According to PBEsol, CaMgPd in No. 129 has a density of 4.25 g/cm³ and a states at Fermi level of 0.43 per eV per atom.